HSE06 (partly with r2SCAN force constants) + T-matrix and Boltzmann transport predicts that a P atom occupying an O lattice site in magnesium monoxide in No. 225 (charge -1, no free-carrier scattering, 1e20 defects/cm³) (remark: the same calculation in r2SCAN missed its lab check on dopants that give free carriers) has a lattice thermal conductivity κ_L at 300 K in the mass-only approximation for defect scattering of 52.5 W/m-K.
HSE06 (partly with r2SCAN force constants) + T-matrix and Boltzmann transport gives an Y atom occupying a Ga lattice site in wurtzite gallium mononitride in No. 186 (neutral, 1e20 defects/cm³) (remark: the same calculation in r2SCAN missed its lab check; from a small supercell, whose images affect the defect strongly) a lattice thermal conductivity perpendicular to the c axis at 300 K of 129 W/m-K and a phonon thermal conductivity parallel to the c-axis at T = 300 K of 119 W/m-K.
r2SCAN + T-matrix and Boltzmann transport gives a B interstitial defect in 4H-carborundum (4H polytype, charge +1, no free-carrier scattering, averaged over directions) (remark: this method missed its lab check on dopants that give free carriers; the defect's scattering is probably a little low) a lattice contribution to the thermal conductivity at 300 K with 1 × 10¹⁷ defects per cm³ of 428 W/m-K, a phonon thermal conductivity at 300 K and a defect density of 1 × 10¹⁸ cm⁻³ of 423 W/m-K, a lattice thermal conductivity at 300 K for a defect concentration of 1 × 10¹⁹ cm⁻³ of 387 W/m-K, a 300 K lattice thermal conductivity at a defect density of 1E20 cm-3 of 270 W/m-K and a 300 K lattice thermal conductivity at a defect density of 1E21 cm-3 of 144 W/m-K.
PBEsol (partly with r2SCAN force constants) + Boltzmann transport (3- and 4-phonon and isotope scattering) predicts that monoclinic hafnium(IV) oxide (axes a < b < c) (remark: not checked against measurements; the host's anharmonic force constants fit less well than usual) has a lattice thermal conductivity along the a axis at 300 K of 13.1 W/m-K, a lattice contribution to the thermal conductivity along [010] at 300 K of 15.1 W/m-K and a phonon thermal conductivity normal to the (001) plane at 300 K of 11.3 W/m-K. As measured, it has a thermal conductivity of 1.67 W/(m K) (monoclinic, 311 K).
HSE06 (partly with r2SCAN force constants) + T-matrix and Boltzmann transport gives interstitial Li in zinc-blende InAs in F-43m (charge +1, no free-carrier scattering, 1e20 defects/cm³) (remark: the same calculation in r2SCAN missed its lab check on dopants that give free carriers; the defect's scattering is probably a little low) a κ_lat at 300 K with boundary scattering (L = 20 nm) of 3.05 W/m-K, a κ_lat at 300 K with boundary scattering (L = 100 nm) of 6.79 W/m-K and a κ_lat at 300 K with boundary scattering (L = 1000 nm) of 14.6 W/m-K.
r2SCAN + T-matrix and Boltzmann transport gives Te on C's site in C in Fd-3m (charge +2, no free-carrier scattering, 1e20 defects/cm³) (remark: this method missed its lab check on dopants that give free carriers) a lattice thermal conductivity κ_L at 300 K in the mass-only approximation for defect scattering of 520 W/m-K and a κ_lat at 300 K with the defect modeled as a pure force-constant perturbation of 926 W/m-K.
HSE06 (partly with r2SCAN force constants) + T-matrix and Boltzmann transport gives a Sn atom occupying a P lattice site in zinc blende indium monophosphide in No. 216 (charge -1, no free-carrier scattering, 1e20 defects/cm³) (remark: the same calculation in r2SCAN missed its lab check on dopants that give free carriers; the defect's scattering is probably a little low) a κ_lat at 300 K with the defect modeled as a pure force-constant perturbation of 40.1 W/m-K.
HSE06 (partly with r2SCAN force constants) + T-matrix and Boltzmann transport predicts that a Hf atom occupying an Al lattice site in 2H-aluminium nitride (charge +1, no free-carrier scattering, 1e20 defects/cm³, averaged over directions) (remark: the same calculation in r2SCAN missed its lab check on dopants that give free carriers; the defect's scattering is probably a little low) has a κ_lat at 300 K with the defect modeled as a pure force-constant perturbation of 227 W/m-K.
PBEsol (partly with r2SCAN force constants) + T-matrix and Boltzmann transport gives a F atom occupying an O lattice site in alpha-aluminum(III) oxide in No. 167 (charge +1, no free-carrier scattering, 1e20 defects/cm³, averaged over directions) (remark: the same calculation in r2SCAN missed its lab check on dopants that give free carriers; the defect's scattering is probably a little low) a κ_lat at 300 K with the defect modeled as a pure force-constant perturbation of 34.3 W/m-K.
HSE06 (partly with r2SCAN force constants) + T-matrix and Boltzmann transport gives Mg on In's site in ZnInGaO4 in R3m (ordered model, charge +1, no free-carrier scattering, 1e20 defects/cm³, averaged over directions) (remark: the same calculation in r2SCAN missed its lab check on dopants that give free carriers; the real, disordered material conducts heat much less well) a lattice thermal conductivity κ_L at 300 K in the mass-only approximation for defect scattering of 23.7 W/m-K.
r2SCAN + T-matrix and Boltzmann transport predicts that a P atom occupying a Ga lattice site in zinc blende gallium monoarsenide in No. 216 (neutral, 1e20 defects/cm³) (remark: this method missed its lab check) has a κ_lat at 300 K with boundary scattering (L = 20 nm) of 5.11 W/m-K, a κ_lat at 300 K with boundary scattering (L = 100 nm) of 8.72 W/m-K and a κ_lat at 300 K with boundary scattering (L = 1000 nm) of 12.0 W/m-K.
HSE06 (partly with r2SCAN force constants) + T-matrix and Boltzmann transport gives V_O in bixbyite diindium trioxide (neutral) (remark: the same calculation in r2SCAN missed its lab check; a lower structure may have been missed; this charge state may not be the stable one) a lattice contribution to the thermal conductivity at 300 K with 1 × 10¹⁷ defects per cm³ of 12.7 W/m-K, a phonon thermal conductivity at 300 K and a defect density of 1 × 10¹⁸ cm⁻³ of 12.7 W/m-K, a lattice thermal conductivity at 300 K for a defect concentration of 1 × 10¹⁹ cm⁻³ of 12.1 W/m-K, a 300 K lattice thermal conductivity at a defect density of 1E20 cm-3 of 9.56 W/m-K and a 300 K lattice thermal conductivity at a defect density of 1E21 cm-3 of 5.59 W/m-K.
HSE06 (partly with r2SCAN force constants) + T-matrix and Boltzmann transport gives a Zn interstitial defect in diamond-cubic germanium (neutral) (remark: the same calculation in r2SCAN missed its lab check; from a small supercell, whose images affect the defect strongly) a lattice contribution to the thermal conductivity at 300 K with 1 × 10¹⁷ defects per cm³ of 66.4 W/m-K, a phonon thermal conductivity at 300 K and a defect density of 1 × 10¹⁸ cm⁻³ of 65.5 W/m-K, a lattice thermal conductivity at 300 K for a defect concentration of 1 × 10¹⁹ cm⁻³ of 59.5 W/m-K, a 300 K lattice thermal conductivity at a defect density of 1E20 cm-3 of 40.6 W/m-K and a 300 K lattice thermal conductivity at a defect density of 1E21 cm-3 of 17.9 W/m-K.
r2SCAN + T-matrix and Boltzmann transport predicts that substitutional Ti in elemental silicon-I (neutral, 1e20 defects/cm³) (remark: this method missed its lab check) has a lattice thermal conductivity κ_L at 300 K in the mass-only approximation for defect scattering of 138 W/m-K and a κ_lat at 300 K with the defect modeled as a pure force-constant perturbation of 81.1 W/m-K.
HSE06 (partly with r2SCAN force constants) + T-matrix and Boltzmann transport predicts that a Zn atom occupying a Si lattice site in β-trisilicon tetranitride in No. 176 (charge -2, no free-carrier scattering, averaged over directions) (remark: the same calculation in r2SCAN missed its lab check on dopants that give free carriers; the defect's scattering is probably a little low; may not be converged in the phonon mesh; this method makes the pure crystal's conductivity far too high) has a lattice contribution to the thermal conductivity at 300 K with 1 × 10¹⁷ defects per cm³ of 203 W/m-K, a phonon thermal conductivity at 300 K and a defect density of 1 × 10¹⁸ cm⁻³ of 197 W/m-K, a lattice thermal conductivity at 300 K for a defect concentration of 1 × 10¹⁹ cm⁻³ of 156 W/m-K and a 300 K lattice thermal conductivity at a defect density of 1E20 cm-3 of 77.6 W/m-K.
HSE06 (partly with r2SCAN force constants) + T-matrix and Boltzmann transport predicts that a Zn atom occupying a Ga lattice site in α-gallium sesquioxide (charge -1, no free-carrier scattering, 1e20 defects/cm³, averaged over directions) (remark: the same calculation in r2SCAN missed its lab check on dopants that give free carriers; the defect's scattering is probably a little low) has a κ_lat at 300 K with the defect modeled as a pure force-constant perturbation of 14.3 W/m-K.
r2SCAN + T-matrix and Boltzmann transport predicts that a Ru atom occupying an Al lattice site in B3 aluminium arsenide (charge +1, no free-carrier scattering, 1e20 defects/cm³) (remark: this method missed its lab check on dopants that give free carriers; the defect's scattering is probably a little low) has a κ_lat at 300 K with the defect modeled as a pure force-constant perturbation of 75.3 W/m-K.
r2SCAN + T-matrix and Boltzmann transport predicts that Zn on Sn's site in rutile SnO2 in P42/mnm (charge -2, no free-carrier scattering, 1e20 defects/cm³, averaged over directions) (remark: this method missed its lab check on dopants that give free carriers; the change in the bonds probably reaches beyond the atoms calculated) has a lattice thermal conductivity κ_L at 300 K in the mass-only approximation for defect scattering of 43.5 W/m-K.
HSE06 (partly with r2SCAN force constants) + T-matrix and Boltzmann transport gives a Sb atom occupying a Ga lattice site in 3C-gallium monophosphide (charge +2, no free-carrier scattering, 1e20 defects/cm³) (remark: the same calculation in r2SCAN missed its lab check on dopants that give free carriers; the defect's scattering is probably a little low) a κ_lat at 300 K with boundary scattering (L = 20 nm) of 6.89 W/m-K, a κ_lat at 300 K with boundary scattering (L = 100 nm) of 16.4 W/m-K and a κ_lat at 300 K with boundary scattering (L = 1000 nm) of 36.7 W/m-K.
PBEsol (partly with r2SCAN force constants) + T-matrix and Boltzmann transport predicts that a W atom occupying a B lattice site in zinc blende boron monophosphide in No. 216 (charge +1, 2 unpaired electrons, no free-carrier scattering, 1e20 defects/cm³) (remark: the same calculation in r2SCAN missed its lab check on dopants that give free carriers; leaves out scattering by the defect's spin or reorientation; from a small supercell, whose images affect the defect strongly) has a κ_lat at 300 K with boundary scattering (L = 20 nm) of 24.1 W/m-K, a κ_lat at 300 K with boundary scattering (L = 100 nm) of 48.9 W/m-K and a κ_lat at 300 K with boundary scattering (L = 1000 nm) of 72.7 W/m-K.